Calculations on a (010) slab of CrSb2 (space group Pnnm) (thickness t = 6.8 Å) with LDA yield a density of states N(E) averaged over approximately EF ± 0.2 eV of 0.715 states/eV per atom, a spin polarisation in the vicinity of the Fermi level of 40.31 % and a highest spin magnetic moment among all atomic sites of 3.388 μB.
When Fe0.5Ni0.5 (alloy, Fm-3m) is measured, the ordered moment is 2.6 μB (for Fe, neutron diffraction and magnetometry). Calculations on FeNi (space group R-3m) with PBEsol yield a density of states N(E) averaged over approximately EF ± 0.2 eV of 0.896 states/eV per atom, an average Fermi velocity of 3.517 10⁵ m/s, a spin polarisation in the vicinity of the Fermi level of -46.13 % and a highest spin magnetic moment among all atomic sites of 2.447 μB.
With PBE+D3(BJ), we obtain for a sheet of Hf2As2BrI (space group Pmm2) (2 ML) a density of states N(E) averaged over approximately EF ± 0.2 eV of 0.092 states/eV per atom.
With r²SCAN+D3(BJ), we obtain for CdHf (space group P4/nmm) a density of states N(E) averaged over approximately EF ± 0.2 eV of 0.498 states/eV per atom.